aluminum monosulfide (AlS) (space group Pnnm)
functional: time-dependent r²SCAN
TDDFT principal electron energy-loss peak position: 17.1 eV

W5Ir2B14 (space group Pmmn)
functional: time-dependent r²SCAN
TDDFT principal electron energy-loss peak position: 26.4 eV